Computed values

In$_6$P$_3$Sb$_2$As in No. 12
functional: HSE06
formation enthalpy: -0.01 eV/atom

AlSc$_3$N in No. 221
functional: GGA-PBEsol
formation enthalpy: -1.17 eV/atom

Ca$_3$SrBa$_2$As$_6$ in No. 155
functional: HSE06
formation enthalpy: -1.21 eV/atom

ordered Hf$_{0.5}$Ti$_{0.5}$GeO$_4$ in No. 44
functional: LDA
remark: doubtful: it includes the strain energy of another functional's geometry
formation enthalpy: -2.82 eV/atom

ordered Al$_{0.25}$Ga$_{0.75}$As$_{0.25}$Sb$_{0.75}$ in No. 25
functional: HSE06
formation enthalpy: -0.31 eV/atom

ordered In$_{0.2}$Al$_{0.8}$Sb in No. 82
functional: HSE06
formation enthalpy: -0.28 eV/atom

Ga$_3$BP$_3$Sb in No. 156
functional: r²SCAN
formation enthalpy: -0.09 eV/atom

Sn$_2$Au in No. 225
functional: LDA
formation enthalpy: -0.14 eV/atom
experimental value: Sn2Au (Pbca): formation enthalpy -10.14 kcal/mol (298.15 K)

Rh5Al in P4/mmm
functional: PET-OMAD-S (machine-learned potential)
formation enthalpy: -0.28 eV/atom

Al$_4$PtAg$_5$La$_2$ in No. 65
functional: GGA-PBEsol
formation enthalpy: -0.42 eV/atom

In$_2$Y$_2$Se in No. 166
functional: r2SCAN+SOC
formation enthalpy: -1.09 eV/atom

BaCaSi4 in P-3m1
functional: PET-OMat-S (machine-learned potential)
formation enthalpy: -0.34 eV/atom